Computed values

formula  system  functional  remark  O 1s binding energy shift without final-state effects, relative to the O average in the defect-free film [eV]  O 1s binding energy shift in the initial-state approximation, relative to the same atom without the defect [eV]
low-density a-InGaZnO₄ (ρ = 4.75 g/cm³)  O atom (neighbours Zn at 1.97 Å (which has 3 O), Zn at 2.11 Å (3 O), In at 2.15 Å (5 O), In at 2.16 Å (5 O); 2.72 Å from the defect) at an O vacancy holding one H (charge +1; as H on metal; the missing O was bonded to 1 In and 3 Zn; nearest metals Zn at 1.9 Å, In at 1.9 Å, Zn at 2.0 Å, Zn at 3.1 Å and Zn at 3.2 Å)  r2SCAN  not checked against measurements; a learned potential made the glass; without the cell's charged background, about 0.2 eV higher per unit of positive charge; with the core hole its sign may differ  0.29  0.32